DFT results

Crystal; Symmetry; Method; Remark; Energy difference ΔE with respect to the Pm arrangement having 67% dissimilar-atom pairs [meV/atom]
GeBiSbSe4; Cm; WC; doubtful: it includes the strain energy of another functional's geometry; 2.131